v2-sregTM gives cubic MgYPdAg (110) (No. 216) (thickness t = 16.8 Å) a calculated energy band gap of 0.00 eV.

r2SCAN meta-GGA predicts that a (110) film of Ca2Sn2AsP (about 12 Å thick, with Y for the outermost Ca) has a calculated energy band gap of 0.00 eV.

r2SCAN meta-GGA gives La3Pd2Ge2 (Immm) a calculated energy band gap of 0.00 eV.

HSEsol predicts that orthorhombic Ir₅Pt (100) (No. 65) (thickness t = 7.7 Å) has a calculated energy band gap of 0.00 eV.